Computed values

HSE06 hybrid DFT run on m-HfO2, Lu_Hf-N_O complex (remark: the host may rearrange around Lu_Hf–N_O(+5); Lu_Hf–N_O(+5) may not be converged; the host may rearrange around Lu_Hf–N_O(+4)) finished: (5+/4+) level relative to the valence band maximum = 0.38 eV, (5+/4+) level's depth below the conduction band minimum = 5.30 eV
HSE06 hybrid DFT run on LiSi2N3 (Cmc2_1), Si_N, 4a position with (x, y, z) = (0, 0.23, 0.57) (remark: further charges may be stable) finished: (3+/2+) level relative to the valence band maximum = 0.65 eV, (3+/2+) level's depth below the conduction band minimum = 5.86 eV, (2+/+) level relative to the valence band maximum = 1.92 eV, (2+/+) level's depth below the conduction band minimum = 4.58 eV, (+/0) level relative to the valence band maximum = 2.02 eV, (+/0) level's depth below the conduction band minimum = 4.49 eV